Relaxed structures from a DFT study of a vacancy of O next to a vacancy of O in HfO2 (P21/c)

They can include metastable forms and reference structures, such as a clean host or a free molecule. Learned potentials proposed many of the starting structures, and made any amorphous part.

A periodic cell (Hf48O94, charge -2), relaxed in HSE06:
142
Lattice="-4.2489 10.3633 -5.2169 4.2489 10.3633 5.2169 11.0918 -5.1816 -5.2374" pbc="T T T"
Hf 7.64 5.343 -9.099
O 6.152 6.514 -7.977
O 6.651 3.844 -7.768
O 6.655 9.025 -7.727
O 8.491 0.873 -7.045
O 3.364 6.063 -7.023
O 8.469 6.054 -7.041
O 8.475 11.218 -7.047
Hf 5.088 4.967 -6.778
Hf 5.092 10.148 -6.757
Hf 7.301 2.374 -6.342
Hf 7.324 7.535 -6.348
Hf 2.188 7.556 -6.303
O -1.156 8.624 -6.052
O 9.009 -1.724 -6.035
O 3.897 3.48 -6.005
O 9.021 3.456 -6.046
O 3.907 8.649 -6.027
O 9.032 8.646 -6.041
O 10.851 1.241 -5.353
O 5.738 1.265 -5.352
O 5.74 6.442 -5.353
O 10.855 6.443 -5.355
O 5.722 11.627 -5.351
O 10.868 11.65 -5.355
O 0.632 6.425 -5.332
O 0.629 11.613 -5.336
O 6.219 3.928 -5.132
O 1.127 9.106 -5.105
O 6.217 9.116 -5.115
O 8.038 12.082 -4.457
O 8.05 1.723 -4.443
O 2.938 6.899 -4.416
O 8.047 6.904 -4.43
O -2.223 12.111 -4.379
O 2.94 12.078 -4.425
Hf 9.772 2.811 -4.156
Hf 9.774 7.981 -4.155
Hf 9.781 13.274 -4.184
Hf 9.76 -2.416 -4.148
Hf 4.648 2.806 -4.146
Hf -0.46 8.002 -4.132
Hf 4.658 7.992 -4.145
Hf -0.499 13.166 -4.139
Hf 4.655 13.169 -4.146
Hf 6.887 0.218 -3.714
Hf 11.977 0.199 -3.721
Hf 1.751 5.39 -3.686
Hf 6.869 5.402 -3.714
Hf 12.033 5.383 -3.68
Hf 1.757 10.58 -3.696
Hf 6.885 10.596 -3.723
Hf 11.981 10.606 -3.717
Hf 6.855 15.763 -3.69
O 8.598 -0.861 -3.426
O 3.469 4.299 -3.405
O 8.582 4.305 -3.429
O -1.641 9.478 -3.44
O 3.479 9.492 -3.412
O 8.592 9.491 -3.433
O 3.47 14.669 -3.42
O 8.483 14.614 -3.35
O 5.332 1.336 -2.742
O 10.424 1.335 -2.746
O 0.194 6.522 -2.72
O 5.307 6.517 -2.739
O 10.414 6.511 -2.738
O 0.197 11.696 -2.729
O 5.308 11.697 -2.73
O 10.431 11.699 -2.736
O 5.29 16.882 -2.723
O 5.802 -1.337 -2.515
O 0.661 3.846 -2.501
O 5.784 3.848 -2.508
O 10.895 3.848 -2.509
O 0.677 9.034 -2.5
O 5.785 9.028 -2.499
O 10.898 9.023 -2.517
O 0.668 14.21 -2.492
O 5.76 14.208 -2.496
O 2.609 0.931 -1.888
O 7.622 0.876 -1.818
O 2.5 6.054 -1.804
O 7.612 6.052 -1.825
O 12.733 6.066 -1.798
O 2.51 11.24 -1.809
O 7.623 11.245 -1.833
O 2.494 16.405 -1.812
Hf -0.941 10.162 -1.558
Hf 9.341 10.155 -1.552
Hf 4.237 -0.218 -1.547
Hf -0.889 4.939 -1.521
Hf 4.207 4.949 -1.515
Hf 9.335 4.965 -1.542
Hf 4.223 10.143 -1.523
Hf -0.885 15.346 -1.517
Hf 4.204 15.327 -1.523
Hf 1.311 2.27 -1.053
Hf 6.437 2.376 -1.092
Hf 11.59 2.379 -1.099
Hf 11.552 7.543 -1.106
Hf 1.318 7.564 -1.083
Hf 6.433 7.553 -1.093
Hf 1.32 12.734 -1.082
Hf 6.443 12.739 -1.092
Hf 1.332 17.961 -1.09
O 13.315 3.434 -0.859
O 3.054 3.462 -0.781
O 8.152 3.467 -0.813
O 3.045 8.641 -0.808
O 8.154 8.646 -0.822
O 3.042 13.822 -0.794
O 4.875 6.429 -0.122
O 9.965 6.438 -0.132
O 4.873 11.617 -0.106
O 0.224 3.895 0.117
O 5.37 3.918 0.113
O 10.462 3.932 0.098
O 0.237 9.103 0.117
O 5.352 9.103 0.115
O 10.46 9.12 0.094
O 0.241 14.304 0.116
O 5.354 14.28 0.115
O 2.06 6.898 0.803
O 7.185 6.896 0.79
O 12.248 6.921 0.814
O 2.071 12.089 0.808
O 7.194 12.065 0.767
O 2.083 17.269 0.798
Hf 3.768 8.009 1.11
Hf 8.904 7.988 1.065
Hf 3.791 13.171 1.104
Hf 6 5.396 1.519
Hf 6.004 10.578 1.541
O 2.617 4.327 1.809
O 2.623 9.491 1.803
O 7.728 9.481 1.785
O 2.601 14.671 1.807
O 4.437 6.519 2.489
O 4.44 11.701 2.53
O 4.939 9.031 2.739
Hf 3.452 10.202 3.861

A periodic cell (Hf48O94), relaxed in HSE06:
142
Lattice="-4.2489 10.3633 -5.2169 4.2489 10.3633 5.2169 11.0918 -5.1816 -5.2374" pbc="T T T"
Hf 7.722 5.398 -8.931
O 6.165 6.522 -7.954
O 6.657 3.845 -7.761
O 6.652 9.033 -7.726
O 8.488 0.876 -7.041
O 8.469 6.048 -7.038
O 3.365 6.055 -7.033
O 8.5 11.243 -7.048
Hf 5.082 4.972 -6.758
Hf 5.084 10.15 -6.752
Hf 7.314 2.374 -6.333
Hf 2.19 7.558 -6.31
Hf 7.304 7.56 -6.316
O 9.029 -1.73 -6.04
O 3.907 3.467 -6.034
O 9.021 3.464 -6.035
O 3.907 8.647 -6.028
O 9.018 8.644 -6.038
O -1.23 8.676 -5.996
O 5.745 1.26 -5.368
O 10.852 6.451 -5.356
O 10.878 -3.98 -5.34
O 10.856 1.252 -5.349
O 0.62 6.439 -5.338
O 5.734 6.44 -5.341
O 0.628 11.619 -5.342
O 5.738 11.623 -5.343
O 6.222 3.928 -5.131
O 1.105 9.103 -5.111
O 6.215 9.108 -5.113
O 8.073 12.05 -4.459
O 8.048 1.719 -4.437
O 2.933 6.902 -4.423
O 8.047 6.899 -4.43
O -2.175 12.082 -4.417
O 2.936 12.079 -4.427
Hf 4.653 2.809 -4.151
Hf 9.759 7.99 -4.152
Hf 9.759 -2.372 -4.146
Hf 9.767 2.806 -4.148
Hf -0.472 7.995 -4.136
Hf 4.65 7.988 -4.138
Hf -0.461 13.166 -4.139
Hf 4.653 13.168 -4.145
Hf 9.768 13.192 -4.145
Hf 6.873 0.219 -3.714
Hf 11.993 0.212 -3.712
Hf 1.757 5.398 -3.699
Hf 6.872 5.396 -3.707
Hf 11.984 5.399 -3.712
Hf 1.759 10.577 -3.703
Hf 6.875 10.581 -3.709
Hf 11.995 10.586 -3.732
Hf 6.868 15.764 -3.709
O 8.591 -0.873 -3.426
O 3.477 4.308 -3.42
O 8.587 4.307 -3.425
O -1.657 9.483 -3.407
O 3.474 9.49 -3.413
O 8.576 9.474 -3.416
O 3.478 14.672 -3.422
O 8.59 14.689 -3.426
O 10.429 11.686 -2.795
O 5.309 1.334 -2.744
O 10.426 1.332 -2.737
O 0.192 6.518 -2.724
O 5.305 6.516 -2.727
O 10.411 6.512 -2.743
O 0.191 11.694 -2.729
O 5.307 11.696 -2.731
O 5.304 16.88 -2.731
O 5.785 -1.333 -2.507
O 5.787 3.847 -2.511
O 10.899 3.845 -2.514
O 0.681 3.851 -2.495
O 0.666 9.032 -2.501
O 5.782 9.029 -2.494
O 10.898 9.021 -2.517
O 0.678 14.204 -2.501
O 5.788 14.209 -2.507
O 2.516 0.889 -1.821
O 7.618 0.873 -1.825
O 2.505 6.056 -1.813
O 7.615 6.055 -1.818
O 12.716 6.051 -1.823
O 2.501 11.236 -1.812
O 7.627 11.247 -1.833
O 2.502 16.4 -1.812
Hf 4.216 -0.218 -1.529
Hf -0.893 4.964 -1.526
Hf 4.22 4.967 -1.531
Hf 9.334 4.965 -1.539
Hf 4.219 10.144 -1.524
Hf 9.335 10.142 -1.548
Hf -0.901 10.152 -1.526
Hf -0.879 15.329 -1.524
Hf 4.224 15.326 -1.529
Hf 1.333 2.373 -1.086
Hf 6.442 2.375 -1.1
Hf 11.564 2.368 -1.101
Hf 1.325 7.557 -1.089
Hf 6.438 7.554 -1.087
Hf 11.551 7.556 -1.106
Hf 1.333 12.735 -1.092
Hf 6.441 12.736 -1.097
Hf 1.323 17.897 -1.092
O 3.045 3.464 -0.808
O 8.158 3.461 -0.815
O 13.273 3.471 -0.809
O 3.043 8.644 -0.8
O 8.15 8.654 -0.805
O 3.046 13.821 -0.808
O 4.87 6.435 -0.107
O 9.984 6.439 -0.128
O 4.875 11.617 -0.119
O 0.24 3.912 0.118
O 5.358 3.923 0.103
O 10.472 3.924 0.1
O 0.236 9.111 0.111
O 5.347 9.103 0.13
O 10.466 9.109 0.098
O 0.214 14.343 0.102
O 5.356 14.287 0.107
O 2.071 6.899 0.797
O 7.185 6.896 0.796
O 12.294 6.905 0.787
O 2.062 12.093 0.803
O 7.19 12.072 0.784
O 2.068 17.256 0.788
Hf 3.778 7.989 1.095
Hf 8.899 7.99 1.076
Hf 3.79 13.17 1.085
Hf 6.01 5.391 1.52
Hf 6.005 10.584 1.527
O 2.623 4.315 1.8
O 2.604 9.487 1.804
O 7.714 9.48 1.812
O 2.625 14.676 1.802
O 4.435 6.518 2.523
O 4.443 11.706 2.496
O 4.912 9.04 2.774
Hf 3.346 10.14 3.711

A periodic cell (Hf48O94, charge +2), relaxed in HSE06:
142
Lattice="-4.2489 10.3633 -5.2169 4.2489 10.3633 5.2169 11.0918 -5.1816 -5.2374" pbc="T T T"
Hf 7.769 5.458 -8.869
O 6.169 6.529 -7.945
O 6.675 3.835 -7.796
O 6.646 9.038 -7.727
O 3.368 6.035 -7.052
O 8.504 11.364 -7.079
O 8.488 0.847 -7.03
O 8.489 6.084 -7.04
Hf 5.084 4.976 -6.772
Hf 5.035 10.097 -6.771
Hf 7.32 2.365 -6.308
Hf 2.174 7.539 -6.318
Hf 7.291 7.584 -6.298
O 9.055 -1.783 -6.071
O 3.919 3.469 -6.049
O 9.023 3.465 -6.044
O 3.892 8.617 -6.033
O -1.267 8.684 -5.998
O 9 8.688 -6.019
O 5.709 11.587 -5.361
O 10.929 -3.997 -5.328
O 5.741 1.242 -5.341
O 10.855 1.254 -5.348
O 0.598 6.442 -5.337
O 5.736 6.431 -5.346
O 10.852 6.443 -5.342
O 0.623 11.625 -5.332
O 10.829 11.641 -5.329
O 6.231 3.923 -5.148
O 1.085 9.1 -5.115
O 6.203 9.102 -5.114
O 8.073 12.153 -4.562
O 8.042 1.715 -4.434
O 2.93 6.886 -4.443
O 8.05 6.912 -4.428
O -2.154 12.109 -4.4
O 2.937 12.073 -4.432
Hf 9.757 -2.378 -4.151
Hf 4.66 2.812 -4.155
Hf 9.747 2.804 -4.169
Hf -0.476 7.991 -4.133
Hf 4.638 7.979 -4.138
Hf 9.77 7.99 -4.149
Hf -0.437 13.187 -4.118
Hf 4.625 13.178 -4.131
Hf 9.77 13.089 -4.04
Hf 6.85 0.209 -3.71
Hf 11.99 0.216 -3.725
Hf 1.76 5.397 -3.703
Hf 6.872 5.399 -3.717
Hf 11.969 5.369 -3.702
Hf 1.756 10.577 -3.7
Hf 6.88 10.574 -3.708
Hf 12.004 10.56 -3.706
Hf 6.874 15.746 -3.717
O 8.598 14.647 -3.484
O 8.577 -0.89 -3.444
O 3.473 4.297 -3.417
O 8.598 4.323 -3.438
O -1.664 9.495 -3.405
O 3.463 9.472 -3.404
O 8.6 9.516 -3.435
O 3.467 14.67 -3.413
O 5.298 1.337 -2.732
O 10.374 1.303 -2.744
O 0.186 6.51 -2.725
O 5.309 6.527 -2.733
O 10.445 6.501 -2.735
O 0.196 11.699 -2.715
O 5.319 11.701 -2.749
O 10.443 11.676 -2.707
O 5.303 16.869 -2.73
O 5.778 -1.339 -2.505
O 0.683 3.837 -2.505
O 10.886 3.808 -2.509
O 5.796 3.853 -2.519
O 0.656 9.031 -2.501
O 10.895 9.016 -2.508
O 5.801 9.054 -2.508
O 0.665 14.218 -2.487
O 5.782 14.214 -2.518
O 7.655 11.28 -1.879
O 2.515 0.899 -1.83
O 7.602 0.859 -1.829
O 2.52 6.077 -1.838
O 7.614 6.057 -1.822
O 2.51 11.252 -1.822
O 2.496 16.418 -1.81
O 12.692 5.93 -1.738
Hf 4.217 -0.214 -1.521
Hf -0.881 4.957 -1.527
Hf 4.23 4.977 -1.543
Hf 9.314 4.972 -1.542
Hf 9.333 10.133 -1.528
Hf -0.879 10.152 -1.518
Hf 4.216 10.155 -1.529
Hf -0.908 15.345 -1.519
Hf 4.222 15.328 -1.529
Hf 11.36 2.292 -1.153
Hf 1.376 2.402 -1.072
Hf 6.434 2.372 -1.103
Hf 11.548 7.549 -1.087
Hf 1.331 7.551 -1.094
Hf 6.437 7.563 -1.094
Hf 1.324 12.735 -1.08
Hf 6.449 12.746 -1.11
Hf 1.32 17.894 -1.111
O 8.171 3.448 -0.82
O 3.053 3.494 -0.784
O 3.015 8.693 -0.758
O 8.147 8.656 -0.806
O 3.036 13.826 -0.795
O 4.87 6.444 -0.12
O 9.983 6.42 -0.122
O 4.887 11.624 -0.125
O 0.24 3.916 0.114
O 5.369 3.929 0.103
O 10.491 3.893 0.077
O 0.237 9.11 0.118
O 5.344 9.103 0.119
O 10.474 9.083 0.096
O 0.242 14.292 0.115
O 5.36 14.291 0.091
O 2.09 6.864 0.759
O 7.184 6.896 0.79
O 12.295 6.902 0.795
O 2.093 12.028 0.832
O 7.208 12.068 0.759
O 2.02 17.301 0.805
Hf 3.78 7.973 1.086
Hf 8.901 7.974 1.079
Hf 3.797 13.178 1.061
Hf 6.005 5.398 1.508
Hf 6.049 10.576 1.501
O 2.6 4.315 1.833
O 7.729 9.48 1.806
O 2.625 14.677 1.793
O 2.533 9.353 1.965
O 4.443 6.519 2.493
O 4.447 11.697 2.492
O 4.939 9.059 2.755
Hf 3.422 10.283 3.606

A periodic cell (Hf48O94, charge +3, net moment 1 μB), relaxed in HSE06:
142
Lattice="-4.2489 10.3633 -5.2169 4.2489 10.3633 5.2169 11.0918 -5.1816 -5.2374" pbc="T T T"
Hf 7.616 5.235 -8.832
O 6.13 6.489 -7.927
O 6.644 3.85 -7.711
O 6.654 9.024 -7.747
O 8.568 6.23 -7.259
O 8.502 11.237 -7.08
O 8.458 0.889 -7.044
O 3.351 6.038 -7.029
Hf 5.089 10.145 -6.751
Hf 5.036 4.966 -6.716
Hf 7.287 2.375 -6.285
Hf 2.207 7.549 -6.311
Hf 7.306 7.568 -6.321
O 8.988 3.538 -6.053
O 9.081 -1.738 -6.033
O 3.881 3.457 -5.985
O 3.917 8.638 -6.032
O -1.233 8.724 -6.013
O 8.999 8.685 -5.996
O 10.843 1.261 -5.351
O 10.867 6.435 -5.356
O 10.849 11.602 -5.353
O 5.73 1.255 -5.32
O 5.744 6.438 -5.329
O 0.617 6.468 -5.337
O 0.585 11.629 -5.322
O 5.722 11.619 -5.35
O 6.198 3.918 -5.105
O 1.123 9.111 -5.122
O 6.225 9.101 -5.125
O 8.094 6.827 -4.5
O 8.039 12.04 -4.468
O 8.065 1.717 -4.444
O 2.948 6.89 -4.423
O 2.904 12.109 -4.421
Hf 9.775 2.824 -4.155
Hf 9.708 13.125 -4.163
Hf 9.766 -2.37 -4.126
Hf 4.631 2.791 -4.117
Hf -0.473 8.007 -4.147
Hf 4.664 7.978 -4.147
Hf 9.764 7.985 -4.146
Hf -0.257 13.248 -4.09
Hf 4.655 13.171 -4.141
Hf 6.885 0.222 -3.716
Hf 11.996 0.217 -3.71
Hf 1.756 5.424 -3.714
Hf 6.879 5.384 -3.707
Hf 12.002 5.393 -3.711
Hf 1.776 10.575 -3.694
Hf 6.862 10.563 -3.7
Hf 11.964 10.583 -3.723
Hf 6.875 15.752 -3.717
O -1.635 9.594 -3.481
O 8.595 -0.882 -3.43
O 3.431 4.271 -3.36
O 8.583 4.29 -3.404
O 3.473 9.487 -3.43
O 8.566 9.452 -3.39
O 8.586 14.645 -3.401
O 3.489 14.692 -3.417
O 5.294 1.318 -2.707
O 10.428 1.334 -2.748
O 0.192 6.542 -2.731
O 5.285 6.478 -2.718
O 10.464 6.512 -2.73
O 0.206 11.742 -2.734
O 5.296 11.687 -2.735
O 10.403 11.709 -2.729
O 5.319 16.887 -2.737
O 5.793 -1.333 -2.501
O 5.769 3.837 -2.493
O 0.623 3.895 -2.544
O 10.911 3.855 -2.522
O 5.779 9.007 -2.516
O 10.906 9.038 -2.51
O 0.635 9.056 -2.508
O 0.72 14.248 -2.499
O 5.792 14.202 -2.509
O 7.618 0.867 -1.825
O 2.474 6.008 -1.784
O 7.641 6.087 -1.841
O 12.815 6.089 -1.833
O 2.492 11.226 -1.814
O 7.613 11.249 -1.817
O 2.529 16.456 -1.808
Hf 4.206 10.142 -1.55
Hf 4.313 -0.246 -1.503
Hf -0.944 5.023 -1.54
Hf 4.215 4.979 -1.54
Hf 9.344 4.973 -1.538
Hf 9.33 10.15 -1.534
Hf -0.89 10.187 -1.541
Hf -0.898 15.32 -1.517
Hf 4.242 15.345 -1.537
Hf 1.237 2.566 -1.186
Hf 6.472 2.373 -1.11
Hf 11.537 2.366 -1.122
Hf 1.314 7.565 -1.09
Hf 6.453 7.556 -1.106
Hf 11.576 7.56 -1.105
Hf 1.343 12.742 -1.071
Hf 6.428 12.737 -1.091
Hf 1.328 17.924 -1.082
O 8.155 3.474 -0.811
O 13.254 3.465 -0.835
O 3.035 8.633 -0.813
O 8.137 8.69 -0.765
O 3.051 13.839 -0.806
O 3.024 3.289 -0.717
O 4.888 6.444 -0.122
O 10.004 6.458 -0.122
O 4.857 11.614 -0.128
O 0.118 1.294 0.009
O 0.287 3.924 0.084
O 10.47 3.924 0.092
O 5.369 3.961 0.111
O 0.249 9.106 0.107
O 5.343 9.101 0.084
O 10.489 9.105 0.104
O 0.239 14.276 0.108
O 5.353 14.306 0.101
O 0.183 19.439 0.112
O 2.081 6.876 0.788
O 7.196 6.941 0.796
O 12.356 6.86 0.768
O 2.097 12.071 0.793
O 2.056 17.302 0.812
O 7.147 12.073 0.865
Hf 3.777 13.19 1.047
Hf 3.78 7.962 1.069
Hf 8.911 8.011 1.08
Hf 5.976 10.516 1.434
Hf 6.056 5.455 1.533
O 2.585 4.17 1.811
O 2.647 9.492 1.826
O 2.594 14.692 1.791
O 7.706 9.551 1.879
O 4.445 6.521 2.493
O 4.594 11.707 2.532
O 4.951 9.045 2.718
Hf 3.371 10.116 3.688

A periodic cell (Hf48O94, charge +2), relaxed in HSE06:
142
Lattice="-4.2489 10.3633 -5.2169 4.2489 10.3633 5.2169 11.0918 -5.1816 -5.2374" pbc="T T T"
Hf 7.688 5.32 -8.906
O 6.16 6.504 -7.946
O 6.675 3.871 -7.738
O 6.645 9.031 -7.736
O 8.551 6.173 -7.19
O 8.474 0.891 -7.051
O 8.5 11.239 -7.07
O 3.367 6.042 -7.033
Hf 5.069 4.964 -6.74
Hf 5.085 10.15 -6.747
Hf 7.3 2.385 -6.304
Hf 2.209 7.544 -6.309
Hf 7.31 7.565 -6.324
O 9.053 -1.721 -6.026
O 3.899 3.454 -6.006
O 9.005 3.514 -6.038
O 3.914 8.642 -6.03
O -1.221 8.697 -6.014
O 9.008 8.675 -6.006
O 10.872 6.436 -5.354
O 10.854 11.606 -5.355
O 11.007 -3.912 -5.29
O 10.85 1.247 -5.346
O 5.736 1.26 -5.328
O 5.748 6.439 -5.341
O 0.624 6.451 -5.336
O 0.621 11.618 -5.332
O 5.734 11.622 -5.344
O 6.212 3.922 -5.118
O 1.12 9.104 -5.114
O 6.225 9.105 -5.119
O 8.084 6.85 -4.479
O 8.053 12.056 -4.451
O 8.061 1.717 -4.444
O 2.944 6.896 -4.423
O 2.928 12.093 -4.424
Hf 9.742 13.148 -4.157
Hf 9.751 -2.373 -4.125
Hf 4.641 2.797 -4.127
Hf 9.773 2.819 -4.15
Hf -0.467 7.994 -4.138
Hf 4.665 7.981 -4.145
Hf 9.768 7.986 -4.146
Hf -0.373 13.185 -4.133
Hf 4.657 13.169 -4.14
Hf 6.878 0.227 -3.712
Hf 11.99 0.218 -3.703
Hf 1.762 5.413 -3.706
Hf 6.88 5.389 -3.709
Hf 12.004 5.396 -3.711
Hf 1.775 10.578 -3.695
Hf 6.872 10.57 -3.7
Hf 11.974 10.582 -3.721
Hf 6.873 15.754 -3.71
O 8.584 -0.875 -3.422
O 3.461 4.299 -3.397
O 8.588 4.294 -3.406
O -1.634 9.531 -3.441
O 3.478 9.487 -3.425
O 8.576 9.462 -3.393
O 3.481 14.679 -3.414
O 8.591 14.655 -3.411
O 5.288 1.323 -2.711
O 10.425 1.338 -2.738
O 0.193 6.531 -2.725
O 5.301 6.492 -2.728
O 10.454 6.515 -2.732
O 0.197 11.713 -2.741
O 5.305 11.691 -2.73
O 10.413 11.712 -2.731
O 5.315 16.883 -2.732
O 5.783 -1.333 -2.493
O 5.782 3.84 -2.502
O 0.647 3.877 -2.515
O 10.915 3.855 -2.515
O 0.659 9.042 -2.502
O 5.785 9.014 -2.51
O 10.906 9.038 -2.506
O 0.686 14.217 -2.508
O 5.791 14.205 -2.503
O 7.617 0.876 -1.825
O 2.489 6.027 -1.796
O 7.64 6.08 -1.835
O 12.794 6.084 -1.831
O 2.499 11.232 -1.816
O 7.615 11.243 -1.809
O 2.515 16.432 -1.813
Hf 4.297 -0.243 -1.488
Hf -0.928 5.003 -1.536
Hf 4.216 4.967 -1.539
Hf 9.345 4.971 -1.535
Hf 4.211 10.141 -1.549
Hf -0.885 10.168 -1.537
Hf 9.333 10.15 -1.529
Hf -0.893 15.316 -1.524
Hf 4.231 15.337 -1.533
Hf 6.462 2.379 -1.101
Hf 11.549 2.37 -1.11
Hf 1.247 2.507 -1.107
Hf 6.451 7.55 -1.103
Hf 1.32 7.559 -1.088
Hf 11.566 7.56 -1.102
Hf 1.338 12.742 -1.082
Hf 6.436 12.74 -1.088
Hf 1.332 17.916 -1.087
O 3.033 3.366 -0.793
O 8.156 3.478 -0.805
O 13.268 3.468 -0.827
O 3.041 8.634 -0.809
O 8.136 8.684 -0.765
O 3.052 13.833 -0.797
O 4.886 6.435 -0.125
O 9.993 6.455 -0.12
O 4.863 11.611 -0.122
O 0.275 3.903 0.105
O 5.341 3.929 0.109
O 10.474 3.926 0.097
O 0.251 9.102 0.113
O 5.347 9.099 0.088
O 10.475 9.107 0.11
O 0.244 14.279 0.11
O 5.357 14.294 0.108
O 0.218 19.448 0.106
O 2.078 6.883 0.796
O 7.186 6.924 0.802
O 12.324 6.878 0.779
O 2.101 12.073 0.798
O 2.068 17.277 0.799
O 7.156 12.076 0.861
Hf 3.78 7.966 1.074
Hf 8.899 8.005 1.087
Hf 3.79 13.183 1.065
Hf 5.98 10.518 1.44
Hf 6.029 5.416 1.524
O 2.577 4.205 1.804
O 2.647 9.5 1.817
O 2.603 14.68 1.799
O 7.703 9.548 1.881
O 4.442 6.512 2.489
O 4.612 11.702 2.543
O 4.948 9.037 2.714
Hf 3.373 10.129 3.699

A periodic cell (Hf48O94), relaxed in HSE06:
142
Lattice="-4.2489 10.3633 -5.2169 4.2489 10.3633 5.2169 11.0918 -5.1816 -5.2374" pbc="T T T"
Hf 7.722 5.394 -8.933
O 6.166 6.524 -7.958
O 6.668 3.849 -7.763
O 6.653 9.033 -7.728
O 8.5 11.271 -7.058
O 8.487 0.86 -7.034
O 3.369 6.047 -7.042
O 8.469 6.049 -7.038
Hf 5.089 4.968 -6.768
Hf 5.089 10.154 -6.758
Hf 7.307 2.37 -6.328
Hf 2.195 7.554 -6.317
Hf 7.304 7.561 -6.319
O 9.038 -1.755 -6.056
O 3.911 3.466 -6.042
O 9.025 3.455 -6.045
O 3.91 8.649 -6.035
O -1.236 8.664 -6.009
O 9.018 8.654 -6.038
O 10.857 1.249 -5.355
O 10.848 6.438 -5.351
O 5.755 11.628 -5.352
O 10.875 -4.005 -5.348
O 5.737 1.256 -5.344
O 0.621 6.441 -5.341
O 5.737 6.438 -5.35
O 0.625 11.619 -5.338
O 10.861 11.613 -5.34
O 6.223 3.925 -5.134
O 1.1 9.104 -5.115
O 6.218 9.114 -5.116
O 8.06 12.122 -4.471
O 8.046 1.718 -4.437
O 2.938 6.9 -4.434
O 8.046 6.907 -4.431
O -2.181 12.084 -4.42
O 2.941 12.074 -4.432
Hf 4.652 2.807 -4.151
Hf 9.763 2.801 -4.153
Hf 9.765 7.99 -4.152
Hf 9.775 13.191 -4.156
Hf 9.757 -2.376 -4.147
Hf -0.469 7.992 -4.137
Hf 4.652 7.993 -4.144
Hf -0.468 13.169 -4.138
Hf 4.651 13.172 -4.147
Hf 6.87 0.217 -3.709
Hf 11.985 0.212 -3.718
Hf 1.758 5.4 -3.705
Hf 6.871 5.399 -3.712
Hf 11.974 5.387 -3.707
Hf 1.757 10.579 -3.701
Hf 6.883 10.6 -3.72
Hf 11.986 10.58 -3.711
Hf 6.871 15.76 -3.718
O 8.602 14.689 -3.458
O 8.596 -0.869 -3.435
O 3.475 4.308 -3.424
O 8.591 4.311 -3.43
O -1.647 9.494 -3.416
O 3.469 9.483 -3.411
O 8.594 9.506 -3.437
O 3.474 14.67 -3.417
O 10.42 1.328 -2.751
O 5.307 1.336 -2.735
O 0.192 6.516 -2.728
O 5.307 6.522 -2.736
O 10.419 6.514 -2.743
O 0.191 11.697 -2.726
O 5.309 11.701 -2.739
O 10.435 11.685 -2.73
O 5.305 16.88 -2.734
O 5.786 -1.333 -2.509
O 5.786 3.85 -2.513
O 10.897 3.843 -2.51
O 0.68 3.854 -2.499
O 0.667 9.031 -2.501
O 5.788 9.04 -2.5
O 10.896 9.02 -2.514
O 0.671 14.208 -2.497
O 5.788 14.214 -2.512
O 2.519 0.887 -1.82
O 7.62 0.875 -1.827
O 12.684 5.985 -1.77
O 2.511 6.067 -1.826
O 7.614 6.058 -1.824
O 2.504 11.239 -1.817
O 7.627 11.254 -1.843
O 2.494 16.415 -1.809
Hf 4.216 -0.221 -1.529
Hf -0.889 4.958 -1.528
Hf 4.217 4.966 -1.534
Hf 9.328 4.965 -1.54
Hf -0.902 10.149 -1.528
Hf 4.218 10.147 -1.526
Hf 9.336 10.154 -1.545
Hf -0.89 15.332 -1.523
Hf 4.214 15.329 -1.531
Hf 1.325 2.363 -1.092
Hf 6.436 2.374 -1.098
Hf 11.569 2.386 -1.106
Hf 1.326 7.557 -1.092
Hf 6.437 7.559 -1.093
Hf 11.546 7.556 -1.099
Hf 1.326 12.736 -1.084
Hf 6.44 12.741 -1.101
Hf 1.303 17.92 -1.083
O 3.037 3.469 -0.808
O 8.151 3.466 -0.814
O 3.031 8.663 -0.782
O 8.151 8.655 -0.812
O 3.042 13.82 -0.804
O 4.871 6.438 -0.122
O 9.98 6.438 -0.129
O 4.876 11.619 -0.125
O 0.235 3.908 0.114
O 5.352 3.923 0.103
O 10.467 3.927 0.091
O 0.237 9.105 0.116
O 5.341 9.102 0.134
O 10.469 9.106 0.095
O 0.242 14.284 0.114
O 5.355 14.289 0.102
O 2.077 6.884 0.783
O 7.185 6.896 0.789
O 12.284 6.92 0.797
O 2.073 12.063 0.817
O 7.189 12.073 0.78
O 2.061 17.274 0.809
Hf 3.774 7.982 1.101
Hf 8.896 7.991 1.074
Hf 3.791 13.167 1.085
Hf 6.007 5.395 1.514
Hf 5.999 10.588 1.53
O 2.608 4.307 1.812
O 7.714 9.481 1.81
O 2.615 14.672 1.803
O 2.57 9.44 1.867
O 4.445 6.511 2.487
O 4.452 11.712 2.489
O 4.901 9.048 2.782
Hf 3.298 10.097 3.741
